Calculated properties

| Formula | Case | Functional | Remark | Ga 2p3/2 core ionization energy (relative to the vacuum level of the surface with no adsorbate, calibrated using one experimental peak) [eV] |
|---|---|---|---|---|
| GaN(101̄0) (clean surface) | surface Ga atom (bonded to 3 N, and to O of the adsorbate; level with the adsorbate-free surface's top heavy atom; Ga-N 1.91 to 1.98 Å, Ga-adsorbate O 1.87 Å) beside reacted hexafluoroacetylacetone (enol) (split into C5HF6O2 (on Ga and N) and H (on N)), adsorbate coverage of 1.01 per nm² | PBEsol ΔSCF on r2SCAN+rVV10 geometries | its lab check passed, but had no case like this; its calibration, in a metal, may not carry over; other products may be lower | 1122.20 |
| (010) β-Ga₂O₃ hydroxylated to 5.8 bridging and 5.8 terminal OH/nm² | surface Ga atom (bonded to 4 O, and to O of the adsorbate; 1.9 Å below the adsorbate-free surface's top heavy atom) beside reacted atomic O (turned into HO2 (with OH from the slab, on Ga)), adsorbate coverage of 0.73 per nm² | PBEsol ΔSCF on r2SCAN+rVV10 geometries | its lab check passed, but had no case like this; its calibration, in a metal, may not carry over; other products may be lower | 1122.32 |